r2SCAN+rVV10 predicts that P21/m HfS3(001) on I41/amd LuVO4(110) has an interface separation energy of 0.25 J/m2, a minimum interfacial distance of 2.91 Å and an interface dipole barrier of -0.28 eV.